Computed values

[r2SCAN+rVV10 with HSE06 band edges] F-43m GaSb(100) on P4mm BaTiO3(100): hole barrier from GaSb into BaTiO₃ = 3.47 eV, electron barrier from BaTiO₃ into GaSb = 0.798 eV
[r2SCAN+rVV10] Cmc21 Bi2SiO5(110) on Cmc21 ZrGeTe4(010): interfacial work of separation = 0.259 J/m^2, shortest nearest-neighbour distance across the interface = 2.69 Å, interfacial dipole = -0.446 eV